Computed values

When the gas-phase dissociation SiMe2(NMe2)2 → SiMe2(NMe2) + NMe2 is calculated with r2SCAN-D4//ωB97X-D3(BJ) (remark: not checked against measurements), the bond dissociation energy D_0 is 3.72 eV.
We ran PBE0-D3(BJ)//ωB97X-D3(BJ) on the gas-phase dissociation RhHCl → RhH + Cl (remark: not checked against measurements) and found that its bond dissociation energy D_0 is 3.16 eV.
We ran B2GP-PLYP-D3(BJ)//ωB97X-D3(BJ) on bond scission in a free W(OH)2 molecule to form W(OH) and OH (remark: not checked against measurements; a ground state's spin is unsure) and found that its bond dissociation energy D_0 is 5.52 eV.
When the vapor-phase elimination of atomic F from SiF2Cl to give SiFCl is calculated with r2SCAN-D4//ωB97X-D3(BJ) (remark: not checked against measurements), the bond dissociation energy D_0 is 4.86 eV.
We ran B2GP-PLYP-D3(BJ)//ωB97X-D3(BJ) on the vapor-phase elimination of atomic Br from SiF2BrI to give SiF2I (remark: not checked against measurements) and found that its bond dissociation energy D_0 is 3.95 eV.
We ran B2GP-PLYP-D3(BJ)//ωB97X-D3(BJ) on the gas-phase dissociation CH3CF=CH2 → CH2=CF + CH3 (parent molecule: 2-fluoropropene) (remark: not checked against measurements) and found that its bond dissociation energy D_0 is 4.48 eV.
When the gas-phase dissociation GeH2(NMe2)2 → GeH(NMe2)2 + H is calculated with PBE0-D3(BJ)//ωB97X-D3(BJ) (remark: not checked against measurements), the bond dissociation energy D_0 is 3.25 eV.
When the gas-phase dissociation BCl3(NH3) → BCl3 + NH3 is calculated with PBE0-D3(BJ)//ωB97X-D3(BJ) (remark: not checked against measurements), the bond dissociation energy D_0 is 1.04 eV.
When the gas-phase dissociation SnMe3(OSiH3) → SnMe3 + SiH3O is calculated with B2GP-PLYP-D3(BJ)//ωB97X-D3(BJ) (remark: not checked against measurements), the bond dissociation energy D_0 is 4.47 eV.
We ran ωB97M-V//ωB97X-D3(BJ) on the gas-phase dissociation Sb(SiMe3)2 → Sb(SiMe3) + SiMe3 (remark: not checked against measurements) and found that its bond dissociation energy D_0 is 2.59 eV.
When the gas-phase dissociation SeH(vinyl) → Se(vinyl) + H is calculated with PBE0-D3(BJ)//ωB97X-D3(BJ) (remark: not checked against measurements), the bond dissociation energy D_0 is 3.00 eV.
We ran CCSD(T)//ωB97X-D3(BJ) on the Mo–I bond in gas-phase MoI (remark: not checked against measurements; includes a large, rough spin-orbit shift) and found that its bond dissociation energy D_0 is 2.53 eV.
We ran B2GP-PLYP-D3(BJ)//ωB97X-D3(BJ) on the vapor-phase elimination of atomic Cl from BHCl2 to give BHCl (remark: not checked against measurements) and found that its bond dissociation energy D_0 is 5.14 eV.
We ran PBE0-D3(BJ)//ωB97X-D3(BJ) on the gas-phase dissociation GeMe(OH)3 → Ge(OH)3 + CH3 (remark: not checked against measurements) and found that its bond dissociation energy D_0 is 3.38 eV.
We ran r2SCAN-D4//ωB97X-D3(BJ) on the vapor-phase elimination of atomic Cl from MoO2Cl2 to give MoO2Cl (remark: not checked against measurements) and found that its bond dissociation energy D_0 is 4.38 eV.
We ran B2GP-PLYP-D3(BJ)//ωB97X-D3(BJ) on the gas-phase dissociation ZrCl4(py) → ZrCl4 + pyridine (py: pyridine) (remark: not checked against measurements) and found that its bond dissociation energy D_0 is 1.07 eV.
We ran CCSD(T)//ωB97X-D3(BJ) on the gas-phase dissociation ReO(NMe2) → Re(NMe2) + O (remark: not checked against measurements; some of this molecule's thresholds have a large triples correction) and found that its bond dissociation energy D_0 is 6.93 eV.
When the gas-phase dissociation ZnMe(OSiH3) → ZnMe + SiH3O is calculated with B2GP-PLYP-D3(BJ)//ωB97X-D3(BJ) (remark: not checked against measurements), the bond dissociation energy D_0 is 4.75 eV.
We ran ωB97M-V//ωB97X-D3(BJ) on the gas-phase dissociation W(CO)4 → W(CO)3 + CO (remark: not checked against measurements) and found that its bond dissociation energy D_0 is 1.81 eV.
When the gas-phase dissociation Mo(iPr)Cl5 → MoCl5 + iPr is calculated with ωB97M-V//ωB97X-D3(BJ) (remark: not checked against measurements), the bond dissociation energy D_0 is 0.45 eV.
When the gas-phase dissociation MoO(NMe2)2 → Mo(NMe2)2 + O is calculated with ωB97M-V//ωB97X-D3(BJ) (remark: not checked against measurements), the bond dissociation energy D_0 is 6.72 eV.
We ran B2GP-PLYP-D3(BJ)//ωB97X-D3(BJ) on the gas-phase dissociation Si(OMe)3(StBu) → Si(OMe)3 + StBu (remark: not checked against measurements) and found that its bond dissociation energy D_0 is 4.03 eV.
We ran ωB97M-V//ωB97X-D3(BJ) on the gas-phase dissociation AlMeBr2 → AlMeBr + Br (remark: not checked against measurements) and found that its bond dissociation energy D_0 is 4.37 eV.
When bond scission in a free Nb(SH)2 molecule to form Nb(SH) and SH is calculated with CCSD(T)//ωB97X-D3(BJ) (remark: not checked against measurements), the bond dissociation energy D_0 is 3.78 eV.
We ran PBE0-D3(BJ)//ωB97X-D3(BJ) on the gas-phase dissociation TiCl(NMe2)2 → Ti(NMe2)2 + Cl (remark: not checked against measurements) and found that its bond dissociation energy D_0 is 5.06 eV.
We ran PBE0-D3(BJ)//ωB97X-D3(BJ) on the gas-phase dissociation CuH(dmap) → CuH + dmap (dmap: 1-dimethylamino-2-propoxo) (remark: not checked against measurements) and found that its bond dissociation energy D_0 is 2.60 eV.
When the gas-phase dissociation Zr(OMe) → Zr + OCH3 is calculated with CCSD(T)//ωB97X-D3(BJ) (remark: not checked against measurements; an atom's spin-orbit lowering may be too small), the bond dissociation energy D_0 is 4.94 eV.
We ran ωB97M-V//ωB97X-D3(BJ) on the gas-phase dissociation 4-CF3C6H4NH2 → C7H4F3 (SMILES FC(F)(F)c1cc[c]cc1) + NH2 (parent molecule: 4-(trifluoromethyl)aniline) (remark: not checked against measurements) and found that its bond dissociation energy D_0 is 4.59 eV.
We ran PBE0-D3(BJ)//ωB97X-D3(BJ) on the gas-phase dissociation SnMeBr → SnBr + CH3 (remark: not checked against measurements) and found that its bond dissociation energy D_0 is 2.29 eV.
When bond scission in a free InCl(NH2) molecule to form InCl and NH2 is calculated with CCSD(T)//ωB97X-D3(BJ) (remark: not checked against measurements), the bond dissociation energy D_0 is 0.89 eV.
When bond scission in a free Al(NH3) molecule yielding Al and NH3 is calculated with r2SCAN-D4//ωB97X-D3(BJ) (remark: not checked against measurements; a structure keeps a stray imaginary mode), the bond dissociation energy D_0 is 0.56 eV.
We ran CCSD(T)//ωB97X-D3(BJ) on the vapor-phase elimination of atomic F from WF3 to give WF2 (remark: not checked against measurements; a ground state's spin is unsure) and found that its bond dissociation energy D_0 is 5.21 eV.